When In2SeS (space group Pmn21) is calculated with DFT (PBEsol), the energy of mixing from InS and InSe in the Pnnm structure is 6.274 meV/atom.